Calculated properties

An O vacancy (charge +1; the missing O was bonded to 2 In, 1 Ga and 1 Zn; nearest metals Zn at 2.2 Å, In at 2.3 Å, In at 2.3 Å, Ga at 2.5 Å and Zn at 3.3 Å) in amorphous InGaZnO4 was studied in r²SCAN (remark: not checked against measurements; a learned potential made the glass; the structure isn't a minimum in HSE06; it may ionize in a larger cell; this form is never the stable one in HSE06), where its standard deviation σ of the entire In, Ga and H hyperfine pattern in ESR equals 476.4 mT, its root-mean-square width of the entire electron spin resonance spectrum arising from indium, gallium and hydrogen hyperfine interactions (neglecting the nucleus that broadens it most) equals 20.1 mT and its normalized participation ratio of the spin density (~170-atom cell) equals 0.043.